La3NbO7 [Cmcm], uniaxial strain ∥ [100]: +2.4%, transverse dimensions constant by DFT-LDA (remark: doubtful) => effective mass of electrons 1.49 m_0
K2TeCl3Br3 [R3m] by DFT (PBEsol) (remark: doubtful) => effective mass of electrons 0.43 m_0
Li2TaNbO6 [Fm-3m] by WC => effective mass of electrons 0.38 m_0
BaIn2Te4, free-standing 2D crystal, lattice parameters set to BaBi2Te4 values by DFT (PBEsol) => effective mass of electrons 0.30 m_0
CdHgPBr [Pmm2] by vdW-DF-cx => effective mass of electrons 0.13 m_0
Tl3AsSe3 [R3m], -2% equibiaxial strain in (10-10) by WC => effective mass of electrons 0.19 m_0
CuAsCl4 [C2/m] by PBE+D3(BJ) => effective mass of electrons 0.71 m_0
Sr2HfTiO6 [I4/m] by DFT (PBE) (remark: doubtful) => effective mass of electrons 0.77 m_0